First-principles data

ωB97M-V//r2SCAN+rVV10 predicts that (2,4-dimethylpentadienyl)(ethylcyclopentadienyl)ruthenium adsorbed on a full inhibitor layer of (dimethylamino)trimethylsilane (bound by SiMe3(NMe2) + H* → SiC3H9* + C2H7N; 2.8 per nm²) on amorphous SiO2 film surface with an areal OH density of 4.1/nm² (simulation cell cross-section 1.45 nm²) (remark: not checked against measurements; one patch of a glass that a learned potential made; the slab has a lower form) has an adsorption energy for molecular (undissociated) adsorption, negative if favorable of -0.74 eV.
ωB97M-V//r2SCAN+rVV10 predicts that WF6 adsorbed on a full inhibitor layer of acetic acid (bound by AcOH + OH* → C2H3O2* + H2O; 5.4 per nm²) on amorphous Al2O3 film surface with an areal OH density of 7.2/nm² (simulation cell cross-section 1.11 nm²) (remark: not checked against measurements; one patch of a glass that a learned potential made; the reference layer relaxed to a lower form; the slab has a lower form) has an adsorption energy for molecular (undissociated) adsorption, negative if favorable of -0.50 eV.
optB88-vdW//r2SCAN+rVV10 predicts that AlCl3 adsorbed on a full inhibitor layer of butanethiol (bound by BuSH → C4H9S* + ½ H2; 6.1 per nm²) on Cu(111) (clean surface) (simulation cell cross-section 1.48 nm²) (remark: not checked against measurements) has an adsorption energy for molecular (undissociated) adsorption, negative if favorable of -0.52 eV.
r2SCAN+rVV10 gives TaCl5 adsorbed on a full inhibitor layer of butanethiol (bound by BuSH → C4H9S* + ½ H2; 5.9 per nm²) on Mo(110) (clean surface) (simulation cell cross-section 1.54 nm²) (remark: not checked against measurements) an adsorption energy for molecular (undissociated) adsorption, negative if favorable of -0.79 eV.
r2SCAN+rVV10 predicts that (1,3-cyclohexadiene)(p-cymene)ruthenium adsorbed on a full inhibitor layer of (dimethylamino)trimethylsilane (bound by SiMe3(NMe2) → SiC5H14N* + ½ H2; 1.9 per nm²), less one molecule per cell, on Ru(0001) (clean surface) (simulation cell cross-section 1.57 nm²) (remark: not checked against measurements) has an adsorption energy for molecular (undissociated) adsorption, negative if favorable of -2.11 eV.
ωB97M-V//r2SCAN+rVV10 gives triethylaluminium adsorbed on amorphous Si3N4 surface with 4.3 NH2 nm⁻² and 4.3 NH nm⁻² (simulation cell cross-section 1.16 nm²) (remark: not checked against measurements; one patch of a glass that a learned potential made; the slab has a lower form) an adsorption energy for molecular (undissociated) adsorption, negative if favorable of -1.88 eV.
optB88-vdW//r2SCAN+rVV10 gives WCl5 adsorbed on a full inhibitor layer of (dimethylamino)trimethylsilane (bound by SiMe3(NMe2) → SiC5H14N* + ½ H2; 2.0 per nm²) on W(110) (clean surface) (simulation cell cross-section 1.48 nm²) (remark: not checked against measurements; the inhibitors move aside, over an unknown barrier) an adsorption energy for molecular (undissociated) adsorption, negative if favorable of -4.72 eV.
optB88-vdW//r2SCAN+rVV10 predicts that methanesulfonic acid adsorbed on amorphous HfO2 with 6.7 OH per nm² (1.19 nm² cell) (remark: not checked against measurements; one patch of a glass that a learned potential made) has an adsorption energy for molecular (undissociated) adsorption, negative if favorable of -1.20 eV.
HSE06-D3(BJ)//r2SCAN+rVV10 gives tetraisopropoxohafnium adsorbed on amorphous WO3 with 4.1 OH/nm² (model of the native oxide on W) (simulation cell cross-section 1.46 nm²) (remark: not checked against measurements; one patch of a glass that a learned potential made) an adsorption energy for molecular (undissociated) adsorption, negative if favorable of -1.94 eV.
ωB97M-V//r2SCAN+rVV10 gives SiH3(NSi2H6) adsorbed on Si(100)-(2×1) with H-Si-Si-H surface dimers (one H per dimer atom) (simulation cell cross-section 1.18 nm²) (remark: not checked against measurements) an adsorption energy for molecular (undissociated) adsorption, negative if favorable of -0.58 eV.
r2SCAN+rVV10 gives tricarbonyl(2,3-dimethylbutadiene)ruthenium adsorbed on clean (001) surface of C54-TiSi2 (simulation cell cross-section 1.57 nm²) (remark: not checked against measurements; the slab has a lower form) an adsorption energy for molecular (undissociated) adsorption, negative if favorable of -3.18 eV.
rev-vdW-DF2//r2SCAN+rVV10 predicts that HfCl4 adsorbed on TiN(111), with a full layer of O in the places of the next N, and H on one O in three (0.93 nm² cell) (remark: not checked against measurements; includes a surface proton's move) has an adsorption energy for molecular (undissociated) adsorption, negative if favorable of -1.13 eV.
rev-vdW-DF2//r2SCAN+rVV10 gives bis(acetylacetonato)dioxomolybdenum adsorbed on amorphous Ta2O5 with 4.7 OH per nm² (1.27 nm² cell) (remark: not checked against measurements; one patch of a glass that a learned potential made; the slab has a lower form) an adsorption energy for molecular (undissociated) adsorption, negative if favorable of -1.65 eV.
optB88-vdW//r2SCAN+rVV10 predicts that MoCl5 adsorbed on a full inhibitor layer of acetic acid (bound by AcOH + OH* → C2H3O2* + H2O; 4.1 per nm²) on amorphous TiO2 with 4.1 OH per nm² (1.46 nm² cell) (remark: not checked against measurements; one patch of a glass that a learned potential made) has an adsorption energy for molecular (undissociated) adsorption, negative if favorable of -1.11 eV.
rev-vdW-DF2//r2SCAN+rVV10 gives HfCl4 adsorbed on a full inhibitor layer of acetylacetone (enol) (bound by Hacac → C5H7O2* + ½ H2; 2.7 per nm²) on Co(0001) (clean surface) (simulation cell cross-section 1.47 nm²) (remark: not checked against measurements) an adsorption energy for molecular (undissociated) adsorption, negative if favorable of -0.33 eV.